At the r2SCAN on r2SCAN+rVV10 geometries level, an N atom (in C9H17HfN2; bonded to 2 C and Hf; one of 2 alike) of reacted HfCp(NMe2)3 (split into C9H17FHfN2 (with F from the slab, with no bond to the surface) and C2H6N (on Si)) on F-terminated Si(100)-(2×1) (one F per dimer atom) (surface concentration Γ = 0.85 nm⁻²) (remark: other products may be lower) shows a ground-state QTAIM charge of N of -1.30 e, a QTAIM charge of N in the presence of the core hole, including the hole's charge of -1.20 e, a gain in QTAIM electron population of the adsorbate due to the core hole (exaggerates the charge transfer) of 0.13 and a CLS_max − CLS_min for N 1s over like atoms (initial state) of 0.19 eV.
At the r2SCAN on r2SCAN+rVV10 geometries level, an N atom (in C4H13N2OTi; bonded to 2 C and Ti, and to Ta of the surface) of the adsorbed product of the step O-Ti(NMe2)3* + H2O → O-Ti(NMe2)2(OH)* + HNMe2 (earlier: Ti(NMe2)4 binds at O-H and loses NMe2 as HNMe2) on OH-terminated amorphous Ta$_{2}$O$_{5}$ (4.7 OH nm⁻²) (surface concentration Γ = 0.79 nm⁻²) (remark: one small patch, and a learned potential made the glass; the surface is metastable, as it has a lower form; the product may have lower forms) shows a ground-state QTAIM charge of N of -1.27 e, a QTAIM charge of N in the presence of the core hole, including the hole's charge of -1.20 e and a gain in QTAIM electron population of the adsorbate due to the core hole (exaggerates the charge transfer) of 0.27.